AgIrPt4Al8 [P2/m] | HSE03 | calculated energy band gap: 0.00 eV
alpha-tetrathiafulvalene (C6H4S4) [P21/c], at 8 GPa | DD-r2SCANH | calculated energy band gap: 1.86 eV
orthorhombic SnO [Pca2<sub>1</sub>, No. 29], +3% uniaxial strain along [100], other dimensions held | DFT-HSE06 | calculated energy band gap: 2.24 eV [measured: unstrained SnO (P4/nmm): band gap = 0.7 eV (indirect, optical absorption)]
monoclinic ReAu<sub>3</sub>Cu [C2/c, No. 15], -3% biaxial strain in the (100) plane, other dimensions held | DFT-HSE06 | calculated energy band gap: 0.00 eV
rhombohedral CaZnGe<sub>2</sub>O<sub>6</sub> [R-3, No. 148] | DFT-HSE06 | calculated energy band gap: 5.05 eV
rhombohedral Na<sub>5</sub>H<sub>4</sub>F [R-3m, No. 166], -0.5% biaxial strain in the (0001) plane | DFT-r2SCAN | calculated energy band gap: 4.27 eV
orthorhombic ordered Zr<sub>2</sub>ZnIn<sub>0.25</sub>Ga<sub>0.75</sub> [Immm, No. 71], -4.5% biaxial strain in the (010) plane, other dimensions held | DFT-r2SCAN | calculated energy band gap: 0.00 eV
trigonal Al<sub>3</sub>B<sub>3</sub>Sb<sub>4</sub>As<sub>2</sub> [P3m1, No. 156], -1.6% biaxial strain in the (0001) plane | DFT-r2SCAN | calculated energy band gap: 0.00 eV
KAcCl4 [Fd-3m] | DFT-HSE06 | calculated energy band gap: 5.32 eV
monoclinic C<sub>2</sub>HgN<sub>2</sub>Se<sub>2</sub> [C2/m, No. 12] | DFT (LDA) | calculated energy band gap: 1.64 eV
monoclinic ordered TiSSe<sub>0.5</sub>Te<sub>0.5</sub> [Pm, No. 6] | DFT-HSE06 | calculated energy band gap: 0.00 eV
MgSc2SnN4 [Pmm2] | DFT-PBEsol | calculated energy band gap: 0.68 eV
orthorhombic ordered InP<sub>0.5</sub>Sb<sub>0.5</sub> [Pmc2<sub>1</sub>, No. 26] | CAM-B3LYP | calculated energy band gap: 2.74 eV
YNi2B2 [Fddd], +1% uniaxial strain along [001] | DFT-HSE06 | calculated energy band gap: 0.00 eV
6H-Ba<sub>4</sub>Ta<sub>2</sub>O<sub>9</sub> [P6<sub>3</sub>/m, No. 176], +2.4% uniaxial strain along [1-100], other dimensions held | DFT-HSE06 | calculated energy band gap: 5.56 eV
TaRuCoGa [P-42m] | DFT-HSE06 | calculated energy band gap: 0.00 eV
Ca3In2O6 [I4/mmm] | DFT-HSE06 | calculated energy band gap: 2.36 eV
CrFe2Si3 [Cmmm] | DFT-HSE06 | calculated energy band gap: 0.00 eV
rhombohedral Sc<sub>4</sub>Co<sub>2</sub>NiZn [R-3m, No. 166], +4.5% uniaxial strain along [1-100] | DFT-PBEsol | calculated energy band gap: 0.00 eV
triclinic C<sub>14</sub>H<sub>16</sub>Cl<sub>2</sub>N<sub>2</sub>O<sub>6</sub> [P-1, No. 2] | r2SCAN+rVV10 | calculated energy band gap: 1.62 eV
kesterite CdCu<sub>2</sub>GeSe<sub>4</sub>, on the lattice of MgCu2GeSe4 | N12-SX | calculated energy band gap: 1.06 eV [measured: unstrained CdCu2GeSe4 (stannite, I-42m): band gap = 1.29 eV (300 K, indirect)]
orthorhombic Cu<sub>2</sub>HgGeS<sub>4</sub> [Fmm2, No. 42] | DFT-r2SCAN | calculated energy band gap: 0.32 eV [measured: Cu2HgGeS4 (high-temperature orthorhombic, Pmn21): band gap = 1.6 eV]
trigonal IrAg<sub>2</sub>CuAl<sub>4</sub> [P3m1, No. 156], +1.5% biaxial strain in the (0001) plane | DFT-HSE06 | calculated energy band gap: 0.00 eV
monoclinic Al<sub>2</sub>F<sub>3</sub> [C2/m, No. 12] | MS2 | calculated energy band gap: 0.00 eV